First-principles data

[vdW-DF3-opt1] Cd2Hg2Se3Te (R3m) (remark: doubtful: it includes the strain energy of another functional's geometry): formation energy = -0.3 eV per atom
[GGA-PBEsol] CaPtAl (P4/nmm): formation energy = -0.9 eV per atom
[HSE] GaB3N4 (Pm): formation energy = -0.8 eV per atom
[PET-OMat-S (machine-learned potential)] Zr3Cu3SiGe2 (P-62m): formation energy = -0.6 eV per atom
[vdW-DF2] TaRuAl (Cmcm) (remark: doubtful: it includes the strain energy of another functional's geometry): formation energy = -0.4 eV per atom
[r²SCAN] In5P4As (Imm2): formation energy = -0.4 eV per atom
[GGA-PBEsol] ZrInZn2 (I-4m2): formation energy = -0.1 eV per atom
[GGA-PBEsol] BaMg3O4 (Cmmm): formation energy = -2.4 eV per atom
[r2SCAN+SOC] MgCd7SSe7 (P3m1): formation energy = -0.9 eV per atom
[WC] Y2Cu2Sn (Cmmm) (remark: doubtful: it includes the strain energy of another functional's geometry): formation energy = -0.5 eV per atom
[r2SCAN+D3(BJ)] Li6YLuP4 (C2/m): formation energy = -1.2 eV per atom
[BEEF-vdW] NiCr (Pmma): formation energy = 0.1 eV per atom